Simulation summary

NH2/NH-terminated β-Si3N4(0001) (6.0 NH2/nm², 6.0 NH/nm²), etch step (*N)2(*NH)Si(OCH3) + HCl(g) → (*N)2(*NH)SiCl + CH3OH(g) (HCl replacing OCH3), simulation box with 1.50 nm² in-plane area by HSE06-D3(BJ)//r²SCAN+rVV10 with a ωB97M-V cluster correction (remark: not checked against measurements) -> E(separated products) − E(separated reactants) 0.06 eV, energy of the adsorbed products relative to the separated reactants -0.28 eV, energy required to desorb the volatile reaction product 0.35 eV